DFT results

Formula & Symmetry & System & Method & Remark & Result \\
\hline
CsSnSbBr6 & P312 & (11-20) surface, 7.4 Å film & N12-SX & - & calculated Eg (direct) 3.714 eV \\
MnTa2F12 & P-1 & sheet, 1 layer & LDA & - & magnetic moment per atom 0.33 μB/atom \\
CuBSSe & Cc, monoclinic & - & HISS & - & calculated energy band gap 2.80 eV \\
(100)-oriented SrCoRuGe₂ surface & I-4m2, tetragonal & t_film = 8.2 Å & PBEsol & - & IP 4.04 eV \\
YGa₃ & Pm-3m, cubic & - & r²SCAN & - & average volume per atom 19.1 A^3/atom \\
Ga₂SbP & Pmc2₁, orthorhombic & - & r²SCAN & - & mixing enthalpy with respect to P63mc GaP and P63mc GaSb 52.30 meV atom⁻¹ \\
WRu₂Zn & Fm-3m, cubic & - & vdW-DF3-opt1 & doubtful: it includes the strain energy of another functional's geometry & E_f -0.11 eV/atom \\
(010)-oriented Pb₃CdSSe₃ surface & Cm, monoclinic & t_film = 6.3 Å & r²SCAN & - & IP 4.80 eV \\